| Formula | System | Method | Remark | Result |
|---|---|---|---|---|
| clean molybdenum (110) surface | reaction MoCl5 → MoCl4* + Cl* at a full inhibitor layer of tris(dimethylamino)(methyl)silane (bound by SiMe(NMe2)3 → SiC5H15N2* + C2H6N*; 1.3 per nm²), 1.54 nm² supercell | optB88-vdW//r2SCAN+rVV10 | not checked against measurements; the inhibitors move aside, over an unknown barrier | energy of the adsorbed products relative to the separated reactants -2.29 eV |
| amorphous Si3N4 with 4.3 NH2 and 4.3 NH per 100 Å² of surface | reaction N-H* + MoCl5 → N-MoCl4* + HCl at a full inhibitor layer of 2,2,6,6-tetramethyl-3,5-heptanedione (enol) (bound by Hthd + NH2* → C11H19O2* + NH3; 1.7 per nm²), less one molecule per cell,, 1.16 nm² supercell | rev-vdW-DF2//r2SCAN+rVV10 | not checked against measurements; its edge-sharing tetrahedra may be unusually reactive; one patch of a glass that a learned potential made; the reference layer relaxed to a lower form; the slab has a lower form | energy of the adsorbed products relative to the separated reactants -1.09 eV; ΔE, separated reactants → separated products -0.15 eV |
| Si(111) covered by 1 ML H (one per top Si atom) | etch step (*Si)3SiH + F2(g) → (*Si)2SiHF + *SiF (F2 breaking the Si-Si back bond), 1.15 nm² surface cell | r2SCAN+rVV10 | not checked against measurements | reaction energy with the separated reactants as the zero of energy -6.52 eV |
| amorphous HfO2 surface with an OH density of 6.7 nm⁻² | reaction O-[C4H12NSi]* + HfCpCl3 → O-Hf(C5H5)Cl2* + [C4H12NSi]Cl (HfCpCl3 = trichloro(cyclopentadienyl)hafnium) at a full inhibitor layer of bis(dimethylamino)dimethylsilane (bound by SiMe2(NMe2)2 + H* → SiC4H12N* + C2H7N; 1.7 per nm²), 1.19 nm² supercell | HSE06-D3(BJ)//r2SCAN+rVV10 | not checked against measurements; one patch of a glass that a learned potential made | energy of the adsorbed products relative to the separated reactants 0.15 eV; ΔE, separated reactants → separated products 0.25 eV |